Ga3P2As [P3m1] was studied in hybrid DFT (HSE06), where its calculated maximum gap around the Fermi energy equals 1.765 eV and its calculated energy separation between the highest filled and lowest empty states equals 1.765 eV.
Within B1WC, monoclinic CuZrI6 [C2] is found to have a calculated maximum gap around the Fermi energy of 1.426 eV, a calculated energy separation between the highest filled and lowest empty states of 1.035 eV and a maximum local spin moment of 0.326 Bohr magnetons.
orthorhombic BaPdCl4 [Pbcn] was studied in hybrid DFT (HSE06), where its calculated maximum gap around the Fermi energy equals 3.104 eV and its calculated energy separation between the highest filled and lowest empty states equals 3.104 eV.
Within r²SCAN0, trigonal La5LuO9 [P3m1] is found to have a calculated maximum gap around the Fermi energy of 6.295 eV and a calculated energy separation between the highest filled and lowest empty states of 6.295 eV.
Within DFT-LDA, a neutral I antisite on the Cl site (1-fold site) in monoclinic ICl [Cm] (32-atom supercell) is found to have a calculated maximum gap around the Fermi energy of 1.299 eV and a calculated energy separation between the highest filled and lowest empty states of 1.299 eV.
Within r²SCANh, N substituting for O (4-fold site) in BaCoSe2O8 [R-3] (1 in 24) is found to have a calculated maximum gap around the Fermi energy of 2.398 eV, a calculated energy separation between the highest filled and lowest empty states of 0.224 eV, a net μ_spin per cell of 10 Bohr magnetons and a maximum local spin moment of 2.865 Bohr magnetons.
rhombohedral NaYIn2I6 [R3] was studied in RS-DDH, where its calculated maximum gap around the Fermi energy equals 3.571 eV and its calculated energy separation between the highest filled and lowest empty states equals 3.571 eV.
Within SCAN+rVV10, W substituting for Sn (site 1 of 2) in SnS2 [R-3m] (1 in 12) is found to have a calculated maximum gap around the Fermi energy of 0.534 eV and a calculated energy separation between the highest filled and lowest empty states of 0.000 eV. Measurements on undoped SnS2 (P-3m1) find a band gap of 2.2 eV (298 K, direct).
Within MS0, B3P2As [Pmm2] is found to have a calculated maximum gap around the Fermi energy of 1.703 eV and a calculated energy separation between the highest filled and lowest empty states of 1.703 eV.
Within r²SCAN+D3(BJ), a substitutional Mg impurity at the Bi site in monoclinic Li2YBiTe4 [P2/m] (site fraction 1/4) is found to have a calculated maximum gap around the Fermi energy of 1.784 eV and a calculated energy separation between the highest filled and lowest empty states of 0.000 eV.
A substitutional Cd impurity at the Hf site in orthorhombic-II HfO2 (site fraction 1/8) was studied in DD-PBE0, where its calculated maximum gap around the Fermi energy equals 3.995 eV, its calculated energy separation between the highest filled and lowest empty states equals 0.652 eV, its net μ_spin per cell equals 2 Bohr magnetons and its maximum local spin moment equals 0.561 Bohr magnetons. Experiment gives HfO2 (phase not stated) a band gap of 6.0 eV (gate dielectric).
A neutral Al vacancy (site 5 of 8) in monoclinic ordered AlAs0.875Sb0.125 [Cm] (32-atom supercell) was studied in DFT (PBEsol), where its calculated maximum gap around the Fermi energy equals 0.988 eV and its calculated energy separation between the highest filled and lowest empty states equals 0.000 eV.